Calculated properties

* V6C3P (R3): DFT-PBEsol ΔH_f -0.50 eV per atom
* SbSeBr (P3m1, #156): rev-vdW-DF2 ΔH_f -0.55 eV per atom
* Na2AuCoO4 (Pm): DFT-r2SCAN (remark: doubtful: it includes the strain energy of another functional's geometry) ΔH_f -1.19 eV per atom
* Sn3Ge5Se8 (P1): DFT-r2SCAN (remark: doubtful: it includes the strain energy of another functional's geometry) ΔH_f -0.29 eV per atom